compound & space group & system & method & remark & result \\
\hline
wurtzite AlN & P63mc & Ga on Al's site next to Sc on Al's site, charge 0, atom: N with 2 Al at 1.87 Å, 1 Ga at 1.93 Å and 1 Sc at 2.07 Å, 1.9 Å from the defect & r²SCAN ΔSCF & such values missed their lab check & ΔBE(N 1s) vs. defect-free bulk -0.21 eV; initial-state N 1s binding-energy shift with respect to the pristine crystal 0.06 eV; final-state contribution to the N 1s core-level shift relative to the perfect crystal -0.27 eV \\
InGaZnO4 & P2/m & Li on Zn's site next to interstitial F, with its cations ordered, net spin 4 μB at charge +2 and 3 μB at charge +1 & DD-r²SCAN & the same atoms are lower as another defect & (+/2+) level relative to the valence band maximum 0.66 eV; (+/2+) level's depth below the conduction band minimum 3.42 eV \\
amorphous In-Ga-Zn oxide (In:Ga:Zn = 2:1:1) & - & O atom (bonded to 3 In at 2.07 to 2.17 Å), defect-free, quenched sample 8 & r²SCAN with semicore states & such values missed their lab check; a learned potential made the glass & ¹⁷O quadrupole coupling constant (C_Q) 5.38 MHz \\
m-phase HfO2 (P21/c) containing scandium at 9.38% and vanadium at 9.38% of all cations & - & unstressed, disorder represented by a single Hf26Sc3V3O64 quasirandom cell & r²SCAN+rVV10 & not checked against measurements & E − E_Pca2_1 -33.1 meV per formula unit \\